Computed values

Formula; Space group; Method; Elastic Debye temperature [K]
CsRbMg2P2; P4mm; PBEsol; 253.8